{"compound": "VSb3S8", "space_group": "R-3m", "method": "r²SCAN+D3(BJ)", "density [g/cm3]": 4.175, "mean nearest-neighbor separation [Å]": 2.489, "cell parameter a [Å]": 7.257, "unit-cell edge length c [Å]": 17.60, "average distance from the S site to its 3 nearest neighbors [Å]": 2.540}
{"compound": "Li2Sn3GeTe6", "space_group": "C2/m", "method": "r²SCAN", "density [g/cm3]": 5.950, "mean nearest-neighbor separation [Å]": 2.988, "cell parameter a [Å]": 18.75, "unit cell dimension b [Å]": 4.279, "unit-cell edge length c [Å]": 8.647, "conventional unit cell angle β [°]": 103.5}
{"compound": "CaTlO3", "space_group": "Pm-3m", "method": "r²SCAN", "density [g/cm3]": 6.609, "mean nearest-neighbor separation [Å]": 2.268, "cell parameter a [Å]": 4.189, "average distance from the Ca site to its 12 nearest neighbors [Å]": 2.962}
{"compound": "RuCo2Ir2ZnGa2", "space_group": "P4mm", "method": "r²SCAN", "density [g/cm3]": 12.77, "mean nearest-neighbor separation [Å]": 2.523, "cell parameter a [Å]": 4.211, "unit-cell edge length c [Å]": 5.928, "average distance from the Ru site to its 14 nearest neighbors [Å]": 2.754}
{"compound": "MoSTe", "space_group": "P3m1", "method": "r²SCAN+rVV10", "density [g/cm3]": 6.547, "mean nearest-neighbor separation [Å]": 2.525, "cell parameter a [Å]": 3.337, "unit-cell edge length c [Å]": 20.17, "average distance from the Mo site to its 3 nearest neighbors [Å]": 2.404}
{"compound": "ZrPd2Ge3", "space_group": "I4/mmm", "method": "r²SCAN", "density [g/cm3]": 8.213, "mean nearest-neighbor separation [Å]": 2.524, "cell parameter a [Å]": 4.070, "unit-cell edge length c [Å]": 25.48, "mean radius of the first coordination shell around the palladium site [Å]": 2.452}
{"compound": "NbCr2B4", "space_group": "Immm", "method": "r²SCAN", "density [g/cm3]": 6.526, "mean nearest-neighbor separation [Å]": 1.974, "cell parameter a [Å]": 3.007, "unit cell dimension b [Å]": 3.090, "unit-cell edge length c [Å]": 13.15, "average distance from the Nb site to its 12 nearest neighbors [Å]": 2.385}
{"compound": "KTlZn2As2", "space_group": "P-3m1", "method": "r²SCAN", "density [g/cm3]": 5.609, "mean nearest-neighbor separation [Å]": 2.774, "cell parameter a [Å]": 4.193, "unit-cell edge length c [Å]": 10.19, "average distance from the As site to its 3 nearest neighbors [Å]": 2.423}
{"compound": "Ru2PdNi3GeSi2", "space_group": "Amm2", "system": "ordering with Amm2 symmetry, 33% of pairs unlike", "method": "r²SCAN", "density [g/cm3]": 9.163, "mean nearest-neighbor separation [Å]": 2.333, "cell parameter a [Å]": 7.458, "unit cell dimension b [Å]": 10.09, "unit-cell edge length c [Å]": 5.911}
{"compound": "TaCr2BC", "space_group": "Pmc2_1", "method": "GGA-PBEsol", "density [g/cm3]": 10.21, "mean nearest-neighbor separation [Å]": 1.964, "cell parameter a [Å]": 2.966, "unit cell dimension b [Å]": 5.942, "unit-cell edge length c [Å]": 5.678, "average distance from the Cr site to its 6 nearest neighbors [Å]": 2.224}
{"compound": "vacancy-ordered double perovskite Rb2SeBr6", "method": "HSE", "density [g/cm3]": 3.904, "mean nearest-neighbor separation [Å]": 2.839, "cell parameter a [Å]": 10.74, "mean radius of the first coordination shell around the bromine site [Å]": 2.565}
{"compound": "FeCoNi4", "space_group": "Pmmm", "method": "GGA-PBEsol", "density [g/cm3]": 9.218, "mean nearest-neighbor separation [Å]": 2.445, "cell parameter a [Å]": 2.451, "unit cell dimension b [Å]": 3.477, "unit-cell edge length c [Å]": 7.389, "average distance from the Fe site to its 12 nearest neighbors [Å]": 2.463}
{"compound": "Ba2SrHf3O9", "space_group": "Cmmm", "method": "GGA-PBEsol", "density [g/cm3]": 8.190, "mean nearest-neighbor separation [Å]": 2.230, "cell parameter a [Å]": 5.842, "unit cell dimension b [Å]": 17.51, "unit-cell edge length c [Å]": 4.129, "average distance from the Hf site to its 6 nearest neighbors [Å]": 2.065}
{"compound": "CaSbO3", "space_group": "C2/m", "method": "HSE", "density [g/cm3]": 5.159, "mean nearest-neighbor separation [Å]": 2.088, "cell parameter a [Å]": 9.855, "unit cell dimension b [Å]": 5.786, "unit-cell edge length c [Å]": 5.720, "conventional unit cell angle β [°]": 124.1}
{"compound": "Rb2AgYF6", "space_group": "Fm-3m", "method": "HSE", "density [g/cm3]": 4.129, "mean nearest-neighbor separation [Å]": 2.402, "cell parameter a [Å]": 9.185, "average distance from the Ag site to its 6 nearest neighbors [Å]": 2.438}
{"compound": "Sr2SnTiO6", "space_group": "P4/mmm", "method": "GGA-PBEsol", "density [g/cm3]": 5.752, "mean nearest-neighbor separation [Å]": 2.123, "cell parameter a [Å]": 3.989, "unit-cell edge length c [Å]": 7.943, "average distance from the Sn site to its 6 nearest neighbors [Å]": 2.015}
{"compound": "Fe5Ni4Si3", "space_group": "Imm2", "method": "r²SCAN", "density [g/cm3]": 7.466, "mean nearest-neighbor separation [Å]": 2.421, "cell parameter a [Å]": 3.976, "unit cell dimension b [Å]": 11.92, "unit-cell edge length c [Å]": 5.617, "average distance from the Ni site to its 8 nearest neighbors [Å]": 2.432}
{"compound": "Na2RbAsF6", "space_group": "Fm-3m", "method": "HSE", "density [g/cm3]": 2.694, "mean nearest-neighbor separation [Å]": 2.338, "cell parameter a [Å]": 9.244, "average distance from the Na site to its 12 nearest neighbors [Å]": 3.280}
{"compound": "NiSbO2", "space_group": "C222_1", "system": "spins antiparallel between neighbouring (001) planes", "method": "r²SCAN", "density [g/cm3]": 6.506, "mean nearest-neighbor separation [Å]": 2.025}
{"compound": "AgCo8", "space_group": "I4/mmm", "method": "GGA-PBEsol", "density [g/cm3]": 9.645, "mean nearest-neighbor separation [Å]": 2.376, "cell parameter a [Å]": 7.515, "unit-cell edge length c [Å]": 3.532, "average distance from the Ag site to its 12 nearest neighbors [Å]": 2.583}
{"compound": "ZrGe", "space_group": "P63/mmc", "system": "started as NiAs type", "method": "r²SCAN", "density [g/cm3]": 6.337, "mean nearest-neighbor separation [Å]": 2.783, "cell parameter a [Å]": 3.824, "unit-cell edge length c [Å]": 6.780, "minimum pair distance r_min around Zr sites [Å]": 2.783}
{"compound": "Zr10CrW", "space_group": "P-1", "method": "r²SCAN", "density [g/cm3]": 7.373, "mean nearest-neighbor separation [Å]": 2.839, "cell parameter a [Å]": 5.788, "unit cell dimension b [Å]": 6.786, "unit-cell edge length c [Å]": 7.692, "average distance from the Cr site to its 8 nearest neighbors [Å]": 2.804}
{"compound": "MnNi2InN", "space_group": "P4/mmm", "method": "GGA-PBEsol", "remark": "doubtful", "density [g/cm3]": 8.793, "mean nearest-neighbor separation [Å]": 2.074, "unit-cell edge length c [Å]": 3.787}
{"compound": "chalcopyrite LiInTe2", "space_group": "I-42d", "method": "r²SCAN", "density [g/cm3]": 4.687, "mean nearest-neighbor separation [Å]": 2.779, "cell parameter a [Å]": 6.492, "unit-cell edge length c [Å]": 12.67, "average distance from the Li site to its 4 nearest neighbors [Å]": 2.769, "measured": "density = 4.87 g/cm³ (tetragonal), a = 6.419, c = 12.486 Å (tetragonal)"}
{"compound": "TaMoCN", "space_group": "P3m1", "system": "P3m1 order with 19% unlike pairs", "method": "r²SCAN", "density [g/cm3]": 11.73, "mean nearest-neighbor separation [Å]": 2.199, "cell parameter a [Å]": 2.935, "unit-cell edge length c [Å]": 22.99}
{"compound": "SrAu4In2", "space_group": "I4/mmm", "method": "r²SCAN", "density [g/cm3]": 12.17, "mean nearest-neighbor separation [Å]": 2.875, "cell parameter a [Å]": 7.209, "unit-cell edge length c [Å]": 5.801, "average distance from the Sr site to its 4 nearest neighbors [Å]": 3.116}
{"compound": "Mg2NiGaO6", "space_group": "R3", "method": "r²SCAN", "density [g/cm3]": 4.751, "mean nearest-neighbor separation [Å]": 1.906, "cell parameter a [Å]": 5.019, "unit-cell edge length c [Å]": 13.12, "average distance from the Ni site to its 6 nearest neighbors [Å]": 1.882}
{"compound": "La2CoPtC", "space_group": "P4/mmm", "method": "r²SCAN", "density [g/cm3]": 8.929, "mean nearest-neighbor separation [Å]": 2.421, "cell parameter a [Å]": 5.302, "unit-cell edge length c [Å]": 3.597, "average distance from the Pt site to its 22 nearest neighbors [Å]": 3.686}
{"compound": "PbMgLa2O5", "space_group": "Immm", "method": "r²SCAN", "density [g/cm3]": 7.175, "mean nearest-neighbor separation [Å]": 2.269, "cell parameter a [Å]": 3.870, "unit cell dimension b [Å]": 5.988, "unit-cell edge length c [Å]": 11.77, "average distance from the Pb site to its 10 nearest neighbors [Å]": 2.982}
{"compound": "RaIrPtO6", "space_group": "P-31m", "method": "GGA-PBEsol", "density [g/cm3]": 8.416, "mean nearest-neighbor separation [Å]": 2.046, "cell parameter a [Å]": 5.324, "unit-cell edge length c [Å]": 11.40}
{"compound": "V5CoGe2", "space_group": "P-4m2", "method": "r²SCAN", "density [g/cm3]": 7.444, "mean nearest-neighbor separation [Å]": 2.405, "cell parameter a [Å]": 4.672, "unit-cell edge length c [Å]": 4.689, "average distance from the Ge site to its 12 nearest neighbors [Å]": 2.615}
{"compound": "Pb4SSe2Te", "space_group": "Imma", "system": "ordering with Imma symmetry, 46% of pairs unlike", "method": "HSE", "density [g/cm3]": 7.931, "mean nearest-neighbor separation [Å]": 3.075, "cell parameter a [Å]": 8.787, "unit cell dimension b [Å]": 8.789, "unit-cell edge length c [Å]": 12.43}